compound  space group  functional  result
IrCaO3  R-3, #148  r2SCAN  states at the Fermi level 0.079 per eV per atom
AlFeGd3S7  P6_3, #173  r2SCAN  electron density of states mass 7.0 m_e; effective density of conduction states at 300 K 4.6e+20 per cm³; distance to the next conduction band of its spin 0.19 eV; distance to the conduction bottom of the other spin 0.00 eV; hole mass 4.1 m_e; hole density of states mass 3.6 m_e
MoSe2  P-6m2, #187  r2SCAN+rVV10  mean Bader charge (Mo) 1.06 e; mean Bader charge (Se) -0.53 e
MnHoGe  Pnma, #62  r2SCAN  mean Bader basin volume (Ho) 17.0 Å³; mean Bader basin volume (Mn) 16.2 Å³; mean Bader basin volume (Ge) 25.3 Å³
AuKBr2Cl2  C2/c, #15  r2SCAN  r2SCAN gap without the coupling 1.59 eV
In3Y2LaTe6  C2/m, #12  r2SCAN+rVV10  gap slope with pressure -207 meV/GPa; theoretical gap slope with log volume 6.72 eV; theoretical least direct gap slope with log volume 3.75 eV; hydrostatic bulk modulus 32.5 GPa
CaSrPI  R3m, #160  r2SCAN+rVV10  distance to the next valence band 0.00 eV
Co4Zr3Mg  R-3m, #166  r2SCAN  net moment 0.29 μB/atom
Rh12Ba2Si7  P-6, #174  r2SCAN  colour CIELAB (L*) 79; colour CIELAB (a*) 1; colour CIELAB (b*) 3; colour CIELAB (C*) 3
CaRa4Cl10  I4/m, #87  r2SCAN+rVV10  field gradient Vzz (Ra) 4.09 ×10²¹ V/m²; field gradient's asymmetry (Ra) 0.70; field gradient Vzz (Ca) 0.018 ×10²¹ V/m²; field gradient's asymmetry (Ca) 0.00; quadrupole coupling size (Ca) 0.017 MHz; highest NQR line (Ca) 0.004 MHz
NbZr2Y3N6  C2/m, #12  r2SCAN  electrons per atom (filled shells, N 2p) 4.1; band centre from the Fermi level (filled shells, N 2p) -4.50 eV
AgTlRbBr6  C2, #5  r2SCAN+rVV10  volume 35.1 Å³/atom
PuAgRb2Cl6  I4/m, #87  r2SCAN+rVV10 shifted to the HSE06 gap  onset of direct absorption at 1 per μm 3.65 eV; theoretical onset above band gap 0.33 eV; onset of direct absorption at 10 per μm 5.17 eV; direct absorption at 589 nm 0.00 per μm; efficiency of an ideal solar cell 0.5 μm thick by direct absorption 0.5 %
NaAg2(HF2)F2  Fmm2  HSE06  theoretical band gap 2.59 eV
V2Y2Si2C  C2/m, #12  r2SCAN  nearest neighbours (V–C) 1.96 Å; nearest neighbours (V–Si) 2.49 Å; nearest neighbours (Y–C) 2.57 Å
In2La6ON  Fm-3m, #225  r2SCAN+rVV10  states at the Fermi level 0.40 per eV per atom